At the GGA-PBEsol level, Mo3Au2 [I4/mmm, #139] (on the lattice of Nb3Au2) shows an elastic tensor component C33 of 176.0 GPa, an elastic tensor component C44 of 75.55 GPa, a Hill-averaged Poisson ratio of 0.322, a longitudinal wave speed cL in a polycrystal of 3.836 km/s, a vt (polycrystal) of 1.964 km/s and a Debye temperature ΘD from the average sound velocity of 253.5 K. According to MACE-MPA-0 (machine-learned potential), RbMoO3Cl [P21/m, #11] has a B0 of 22 GPa. At the SCAN level, Ta4Pt3 [P6/mmm, #191] shows a near-Fermi-level density of states (DOS, window half-width ≈ 0.2 eV) of 0.533 states/eV per atom. At the r²SCAN level, chalcopyrite CuGaTe2 (+3% uniaxial strain along [100], other dimensions held) shows a CBM effective mass of 0.06 m0. At the HSE level, MgZn6Se5Te2 [R3m, #160] (-0.8% biaxial strain in the (0001) plane) shows a theoretical Eg^dir of 1.233 eV. At the HSE level, Zr4MnCu [P4/mmm, #123] shows a theoretical electronic band gap of 0.00 eV. At the TASK level, Ag2CdSiS2Se2 [C2, #5] (+1.6% biaxial strain in the (001) plane) shows an optical absorption threshold at 10 per micron of 3.468 eV, a reflectance R at λ = 589 nm of 18.31 %, a n(589 nm) of 2.496, an optical constant k at λ = 589 nm of 0.024, a n(193 nm) of 2.065 and an optical constant k at λ = 193 nm of 1.269. According to WC, Mg2Cd2ZnS5 [Imm2, #44] (remark: doubtful: it includes the strain energy of another functional's geometry) has an enthalpy of formation of -1.06 eV atom⁻¹.